Calculated properties

r2SCAN gives Al3IrLa2 (space group #194) a quadrupole coupling size (Ir) of 99.6 MHz and a highest NQR line (Ir) of 49.8 MHz.
r2SCAN predicts that Au2Pd3Ti2 (space group #12) has a quadrupole coupling size (Au) of 85.3 MHz and a highest NQR line (Au) of 46.8 MHz.
r2SCAN gives Ba3CaIr2O9 (space group P-3m1) a quadrupole coupling size (Ir) of 65.8 MHz and a highest NQR line (Ir) of 32.9 MHz.
r2SCAN+rVV10 gives Ag2HgAuI6 (space group P1) a quadrupole coupling size (Au) of 182 MHz and a highest NQR line (Au) of 97.3 MHz.
r2SCAN gives PdCu5Au2 (space group I4/mmm) a quadrupole coupling size (Au) of 135 MHz and a highest NQR line (Au) of 70.9 MHz.
r2SCAN gives ZnPt2Ta (space group #123) a quadrupole coupling size (Zn) of 0.237 MHz and a highest NQR line (Zn) of 0.071 MHz.
r2SCAN predicts that PtIrMgB (space group #38) has a quadrupole coupling size (Ir) of 286 MHz, a highest NQR line (Ir) of 153 MHz, a field gradient Vzz (Pt) of -15.4 ×10²¹ V/m², a field gradient's asymmetry (Pt) of 0.05 and a field gradient Vzz (B) of -0.16 ×10²¹ V/m².
r2SCAN predicts that HfAuZn2 (space group Cmcm) has a quadrupole coupling size (Au) of 173 MHz and a highest NQR line (Au) of 94.3 MHz.
r2SCAN predicts that Ir2HfMg (space group #123) has a quadrupole coupling size (Hf) of 440 MHz, a highest NQR line (Hf) of 94.3 MHz, a field gradient Vzz (Ir) of 13.2 ×10²¹ V/m², a field gradient's asymmetry (Ir) of 0.41, a quadrupole coupling size (Ir) of 261 MHz and a highest NQR line (Ir) of 134 MHz.
r2SCAN gives Ir2LaP (space group #180) a quadrupole coupling size (Ir) of 592 MHz and a highest NQR line (Ir) of 302 MHz.
r2SCAN predicts that GaPt2BaGe (space group #129) has a quadrupole coupling size (Ge) of 0.352 MHz and a highest NQR line (Ge) of 0.059 MHz.
r2SCAN gives La2Y3Au2 (space group C2/m) a quadrupole coupling size (Au) of 323 MHz and a highest NQR line (Au) of 169 MHz.
r2SCAN gives GaAu2La (space group #194) a quadrupole coupling size (Au) of 94.5 MHz and a highest NQR line (Au) of 47.3 MHz.
r2SCAN gives IrVSi (space group #187) a quadrupole coupling size (Ir) of 262 MHz and a highest NQR line (Ir) of 131 MHz.
r2SCAN gives BaIrF6 (space group R-3) a quadrupole coupling size (Ir) of 902 MHz and a highest NQR line (Ir) of 451 MHz.
r2SCAN+rVV10 predicts that HgCs2H2Br6 (space group #12) has a quadrupole coupling size (Hg) of 337 MHz and a highest NQR line (Hg) of 169 MHz.
r2SCAN+U predicts that IrPuCsO6 (space group #12) has a quadrupole coupling size (Ir) of 282 MHz and a highest NQR line (Ir) of 143 MHz.
r2SCAN gives Ba2MgAl (space group Cmcm) a quadrupole coupling size (Mg) of 9.06 MHz, a highest NQR line (Mg) of 2.59 MHz and a field gradient's asymmetry (Al) of 0.14.
r2SCAN predicts that Au6PdBa12 (space group #148) has a quadrupole coupling size (Au) of 194 MHz and a highest NQR line (Au) of 102 MHz.
r2SCAN predicts that Ga2CuPtLa (space group #129) has a quadrupole coupling size (Cu) of 0.339 MHz and a highest NQR line (Cu) of 0.169 MHz.
r2SCAN predicts that ZnAuPdMn (space group #119) has a quadrupole coupling size (Pd) of 13.3 MHz, a highest NQR line (Pd) of 4.00 MHz, a field gradient Vzz (Au) of 4.41 ×10²¹ V/m², a field gradient's asymmetry (Au) of 0.00, a quadrupole coupling size (Au) of 58.4 MHz and a highest NQR line (Au) of 29.2 MHz.
r2SCAN predicts that Ti2AuGa (space group Cmmm) has a quadrupole coupling size (Au) of 211 MHz and a highest NQR line (Au) of 107 MHz.
r2SCAN predicts that Bi2AuPd2 (space group #127) has a quadrupole coupling size (Au) of 249 MHz and a highest NQR line (Au) of 124 MHz.
r2SCAN+rVV10 gives NiLa6As2 (space group #189) a quadrupole coupling size (As) of 16.9 MHz and a highest NQR line (As) of 8.58 MHz.
r2SCAN predicts that Ga3Au2Sr2 (space group #12) has a quadrupole coupling size (Au) of 310 MHz and a highest NQR line (Au) of 179 MHz.
r2SCAN predicts that CaIrGe (space group P4/nmm) has a quadrupole coupling size (Ir) of 135 MHz and a highest NQR line (Ir) of 67.7 MHz.
r2SCAN predicts that Pt5Pd2Co2 (space group #2) has a quadrupole coupling size (Pd) of 18.6 MHz and a highest NQR line (Pd) of 5.39 MHz.
r2SCAN gives Ir2SrSb2 (space group #12) a quadrupole coupling size (Ir) of 248 MHz and a highest NQR line (Ir) of 125 MHz.
r2SCAN predicts that GaZn2AuBa (space group #107) has a quadrupole coupling size (Au) of 153 MHz and a highest NQR line (Au) of 76.4 MHz.
r2SCAN gives Ir3B2 (space group #43) a quadrupole coupling size (B) of 0.300 MHz and a highest NQR line (B) of 0.167 MHz.
r2SCAN predicts that Zn3AuPdIrZr3 (space group #174) has a quadrupole coupling size (Ir) of 785 MHz and a highest NQR line (Ir) of 392 MHz.
r2SCAN+rVV10 predicts that Sr3AuSn3Bi2 (space group P-62m) has a quadrupole coupling size (Au) of 64.0 MHz and a highest NQR line (Au) of 32.0 MHz.